DFT results

Formula & Space group & System & Functional & Result \\
\hline
W & Pm-3n & (001) surface, 8.2 Å film & DFT (PBE) & electronic DOS in a window of about ±0.2 eV centered on the Fermi energy 0.810 states/eV per atom \\
CdSbS$_{2}$Cl (001) & Pnma, orthorhombic & film thickness 6.4 Å & HSE06 hybrid DFT & ionization potential (IP) 6.25 eV \\